* LaSmAl (Pnma): r2SCAN meta-GGA density 5.97 g/cm3, N(EF) 1.047 per eV per atom
* FeWZr (Cmcm): DFT (PBE) magnetic moment per atom 0.00 μB per atom